First-principles data

Ga<sub>5</sub>PSb<sub>4</sub> (I-4)
functional: DFT-PBEsol
m<sub>h</sub>* (harmonic average over directions): 0.052 m_0
G<sub>Hill</sub>: 34.73 GPa
VRH-averaged elastic modulus E: 86.63 GPa
c<sub>11</sub>: 96.71 GPa
c<sub>12</sub>: 33.63 GPa

Ru<sub>3</sub>Al<sub>5</sub> (P2/m)
functional: vdW-DF2
theoretical band-gap energy: 0.0 eV

HfFeIrIn (F-43m)
functional: DFT-HSE06
cell volume per atom: 16 Å³/atom

TaAgCu<sub>2</sub> (P4/mmm)
functional: DFT-PBEsol
mean ρ<sub>0</sub> × λ over crystal directions: 8.307 10⁻¹⁶ Ω m²
product of resistivity and electron mean free path in the ab plane: 7.285 10⁻¹⁶ Ω m²
c-axis resistivity–mean free path product: 11.54 10⁻¹⁶ Ω m²
Poisson's ratio ν<sub>H</sub> in the Hill approximation: 0.369
speed of sound (longitudinal, polycrystalline): 4.315 km/s
transverse wave speed c<sub>T</sub> in a polycrystalline solid: 1.967 km/s

InGa<sub>6</sub>P<sub>7</sub> (R3m), biaxial ε<sub>∥</sub> = +2%, (0001) plane
functional: DFT-PBEsol
strain energy per atom: 9.078 meV atom⁻¹
direction-averaged in-plane stress σ<sub>ip</sub> (positive for tension): 3.377 GPa

In<sub>2</sub>Ga<sub>3</sub>P<sub>2</sub>As<sub>3</sub> (Imm2), biaxial ε<sub>∥</sub> = -2%, (001) plane
functional: DFT-HSE06
longest Ga bond length in the first coordination shell: 2.455 Å
out-of-plane strain ε<sub>⊥</sub> for the (001) orientation: 1.821 %

hexagonal Pd2Ge (P-62m), -1% biaxial strain in the (0001) plane
functional: DFT-PBEsol
DOS within ~0.2 eV of E<sub>F</sub>: 0.216 states/eV per atom
strain energy per atom: 0.483 meV atom⁻¹
direction-averaged in-plane stress σ<sub>ip</sub> (positive for tension): -0.931 GPa

YAg<sub>2</sub>GaS<sub>4</sub> (I-4)
functional: MS-B86bl
theoretical smallest direct gap: 2.029 eV

LaNiGe<sub>2</sub> (R-3m)
functional: DFT (LDA)
ΔE<sub>f</sub>: -0.7 eV per atom

W<sub>8</sub>NbMo (P-1), under biaxial strain of -4.5% in the (001) plane, other dimensions fixed
functional: DFT-PBEsol
remark: doubtful
DOS within ~0.2 eV of E<sub>F</sub>: 0.444 states/eV per atom

w-AlN, -0.5% axial strain in the [0001] direction
functional: DFT-r2SCAN
lowest q = 0 optical phonon frequency ν<sub>opt</sub> (minus sign if imaginary): 250.8 cm^-1
lattice thermal conductivity (κ<sub>xx</sub> + κ<sub>yy</sub> + κ<sub>zz</sub>)/3 at room temperature: 336.1 W/(m K)
lattice contribution to the thermal conductivity normal to the c axis at room temperature: 347.9 W/(m K)
phonon thermal conductivity along the c-axis at room temperature: 312.5 W/(m K)
direction-averaged lattice contribution to the thermal conductivity at room temperature with every element isotopically pure: 336.5 W/(m K)
measured: unstrained AlN (2H, P63mc): thermal conductivity = 2.85 W/(cm K), or 285 W/(m K); unstrained AlN (P63mc): thermal conductivity = 180 W/(m K) (ceramic, sintered); unstrained AlN (wurtzite, P63mc): thermal conductivity = 2.85 W/(cm K) (300 K, highest measured value)

Ga2AlNSb2 (Imm2)
functional: PET-MAD-S 1.6 (machine-learned potential)
cell volume per atom: 21 Å³/atom